DFT results

PW6B95-D3(BJ)//ωB97X-D3(BJ) run on gaseous Co(Me-amd)(HCOO), Me-amd: N,N'-dimethylacetamidinate finished: energy of the doublet relative to the quartet = 34.5 kJ/mol